DFT results

At the r2SCAN meta-GGA level, MoTaAs₂ (space group Imm2, no. 44) (+1% biaxial strain in the (100) plane) shows a longest distance from As to its first shell of neighbours of 2.621 Å and a strain normal to the (100) plane of -0.791 %.